Simulation summary

## Al3Ir2Mn (P4/mmm), (101) slab, 11.2 Å slab
r2SCAN+rVV10 results
density of states within about 0.2 eV of the Fermi level: 0.347 states/eV per atom
spin polarisation near the Fermi level: -23.29 %
largest spin moment on one atom: 3.836 μB